Computed values

| Crystal | System | Functional | Remark | Length of the breaking Si-Si bond at the TS [Å] | Transition-state imaginary-mode wavenumber with immobile slab atoms, sign dropped [cm⁻¹] | net charge on the adsorbate at the saddle point (Bader partitioning) [e] | ΔZPE‡ (forward) [eV] |
|---|---|---|---|---|---|---|---|
| the reaction Si2H6* → 2 SiH3* on Si-terminated C54-TiSi2(111) precovered with 10.3 CH3 per nm² | 1.36 nm² cell | rev-vdW-DF2 | the layer has a lower arrangement that the search missed; the barrier may be too high, as the path starts above the reactants' lowest state; the surface itself rearranges; the program warned about an electronic state; counts from the reactant's rearranged layer; the top may be too high, as its layer is in a higher form than the reactant's; may include a further rebuilding of the surface; the barrier may be too low, as DFT didn't follow the whole path | 4.33 | 48 | -0.14 | -0.16 |
| Si₃H₈* → SiH₃SiH₂* + SiH₃* on the (111) face of NiSi, Ni/Si-terminated, with 8.6 CO nm⁻² preadsorbed | 1.16 nm² surface supercell | rev-vdW-DF2 | the barrier may be too high, as the path starts above the reactants' lowest state; the surface itself rearranges; the layer rearranges into a higher form than its reference, and a lower one may exist | 3.20 | 92 | -0.05 | -0.06 |